single Ag adatom on Pt(111) with both in-plane lattice constants reduced by 3% | GGA-PBEsol (remark: the same calculation in r2SCAN+rVV10 missed its lab check on metal adatoms) | adsorption energy relative to the free atom (negative = bound) -2.785 eV
a single Pt adatom on bare monoclinic HfO2(-111) | GGA-PBEsol (remark: the same calculation in r2SCAN+rVV10 missed its lab check on metal adatoms; the adatom is metastable, as it's lower once it enters or rearranges the surface) | adsorption energy relative to the free atom (negative = bound) -3.592 eV